DFT results

BaTaS3 in P63/mmc
functional: r²SCAN
mean Bader charge (Ba): 1.57 e
mean Bader charge (Ta): 1.93 e
mean Bader charge (S): -1.17 e

C8H7F3O in P212121
functional: r²SCAN+rVV10
mean Bader charge (C): 0.27 e
mean Bader charge (H): 0.15 e
mean Bader charge (O): -1.18 e
mean Bader charge (F): -0.68 e

La2Cu3Ga in Pmm2
functional: r²SCAN
mean Bader charge (La): 1.43 e
mean Bader charge (Cu): -0.71 e
mean Bader charge (Ga): -0.72 e

Fr3InP2 in Ibam
functional: r²SCAN+rVV10
mean Bader charge (Fr): 0.69 e
mean Bader charge (In): 0.76 e
mean Bader charge (P): -1.41 e

Na4SrGe2Se6 in C2
functional: r²SCAN+rVV10
mean Bader charge (Na): 0.86 e
mean Bader charge (Sr): 1.52 e
mean Bader charge (Ge): 0.81 e
mean Bader charge (Se): -1.10 e

CaAgZnCl5 in C2/c
functional: r²SCAN+rVV10
mean Bader charge (Ag): 0.65 e
mean Bader charge (Ca): 1.61 e
mean Bader charge (Zn): 1.18 e
mean Bader charge (Cl): -0.69 e

Ba3Ag4Sn4 in Immm
functional: r²SCAN
mean Bader charge (Ba): 1.30 e
mean Bader charge (Ag): -0.51 e
mean Bader charge (Sn): -0.46 e

CsYbS2 in P63/mmc
functional: r²SCAN+rVV10
mean Bader charge (Cs): 0.78 e
mean Bader charge (Yb): 1.88 e
mean Bader charge (S): -1.33 e